Within RPBE, Ge-doped Σ11 (332)[1-10] symmetric tilt grain boundary in bcc Mo (areal solute density 1/0.93 nm⁻²) (remark: only its sign in r2SCAN was checked against measurements) is found to have a free-surface minus interface segregation energy per solute atom (Rice-Wang, negative = embrittling), with the most stable site on either fracture surface of -1.29 eV. Within r2SCAN meta-GGA, copper at the coincidence-lattice interface of molybdenum (110) with the nitrogen-terminated (0001) face of WC-type TaN (areal solute density 1/1.05 nm⁻², commensurate 15:14 surface cells, θ = 0.4°, ε(TaN) = 1.4%, -0.7%) (remark: this method missed its lab check; an idealized interface, with no sites tried inside the TaN; the fracture surfaces are metastable) is found to have a free-surface minus interface segregation energy per solute atom (Rice-Wang, negative = embrittling), with the solute on the Mo fracture surface of -1.04 eV and a solute-induced change in work of separation, with the solute on the Mo side after fracture of -0.16 J/m2.